Compound	Symmetry	System	Method	Remark	Surface energy [J/m2]	measured
Pt2AuAg	C2/m	(010) surface, 5.6 Å film	WC	doubtful: it includes the strain energy of another functional's geometry	2.06	-
GaAlN2	P3m1	(11-20) surface, 4.7 Å film	PET-MAD-S 1.6 (machine-learned potential)	-	2.25	-
E-phase TiNiSi	-	(100)-oriented surface, 6.2 Å thin film	PET-OMat-S (machine-learned potential)	-	2.46	-
TiCo2Hg	Fm-3m	(110) surface, 4.3 Å film	DFT (LDA)	doubtful: it includes the strain energy of another functional's geometry	1.83	-
Ru-Ni-Cu compound Ru2NiCu	R-3m	(11-20)-oriented surface, 6.5 Å thin film	DFT-PBE	-	2.53	-
fluorite-type CoSi2	-	(111)-oriented surface, 18.6 Å thin film	DFT (LDA)	doubtful: it includes the strain energy of another functional's geometry	1.81	-
Ge3Si6C	Cm	(010)-oriented surface, 7.5 Å thin film	DFT-PBE	doubtful: it includes the strain energy of another functional's geometry	1.25	-
AuLiGa	F-43m	(110) surface, 10.6 Å film	PBE+D3(BJ)	doubtful: it includes the strain energy of another functional's geometry	0.98	-
PbSiGe2	P3m1	(11-20)-oriented surface, 4.2 Å thin film	DFT-PBE	-	0.53	-
niobium sulfide Nb2S5	C2	(100)-oriented surface, 19.5 Å thin film	PET-OMat-S (machine-learned potential)	-	0.11	-
titanium platinum silicide TiPtSi2	Pmn2_1	(100)-oriented surface, 5.4 Å thin film	DFT-PBE	-	1.69	-
K-Hg compound KHg2	Imma	(110)-oriented surface, 9.0 Å thin film	DFT-PBE	-	0.20	-
TiGeSi	C2/c	(001)-oriented surface, 10.9 Å thin film	DFT (LDA)	doubtful: it includes the strain energy of another functional's geometry	2.07	-
ruthenium nickel germanide RuNiGe2	P2_1	(001)-oriented surface, 9.5 Å thin film	DFT-PBE	doubtful: it includes the strain energy of another functional's geometry	1.80	-
Nb2AsP	Imm2	(010)-oriented surface, 5.1 Å thin film	DFT-PBE	doubtful: it includes the strain energy of another functional's geometry	2.49	-
MnP-type NiSi	-	(001)-oriented surface, 8.4 Å thin film	DFT (r2SCAN)	-	2.04	-
InN	F-43m	(110) surface, 7.1 Å film	DFT (LDA)	-	1.63	-
indium oxide In2O3	P3_121	(0001)-oriented surface, 9.8 Å thin film	MACE-MPA-0 (machine-learned potential)	-	1.25	-
CSi7	P3m1	(11-20)-oriented surface, 9.1 Å thin film	Tersoff (force field)	-	0.77	-
ThCr2Si2-type BaRh2As2	-	(101)-oriented surface, 3.8 Å thin film	DFT (r2SCAN)	-	1.00	-
Mn-Ga compound Mn3Ga	P6_3/mmc	(0001)-oriented surface, 6.1 Å thin film	PET-OMat-S (machine-learned potential)	-	1.69	-
Ge2Si5C	I-4	(100)-oriented surface, 7.9 Å thin film	SCAN	doubtful: it includes the strain energy of another functional's geometry	1.65	-
molybdenum tungsten silicide Mo3WSi8	Immm	(010)-oriented surface, 3.9 Å thin film	PET-MAD-S 1.6 (machine-learned potential)	-	2.08	-
hcp Al	P6_3/mmc	(10-10)-oriented surface, 9.8 Å thin film	PW91	doubtful: it includes the strain energy of another functional's geometry	0.76	Al (Fm-3m): mean surface energy = 1.08 J/m² (solid at melting point)